DFT results

elementary step CH₂C* + * → CH₂* + C* on W(110)
functional: r2SCAN+rVV10//rev-vdW-DF2
remark: the same calculation in rev-vdW-DF2 missed its lab check
Ea from the adsorbed reactant: 1.17 eV

single Ru atom on free-standing graphene with a six-atom vacancy (one ring removed) whose 6 edge atoms are substituted by O, as adsorbed, periodic sheet model with 66 atoms
functional: r2SCAN+rVV10
work function of the atom-bearing side: 4.09 eV